DFT results

1. RbSb2Se4 (P-1): HSE06 calculated band gap 1.85 eV